Simulation summary

carbon (Fd-3m), nitrogen–tin defect pair (N_C–Sn_C), charge 0, Cs symmetry; PBEsol at r2SCAN's lattice; ⟨d(N–C)⟩ over 2 C neighbors of the defect N 1.408 Å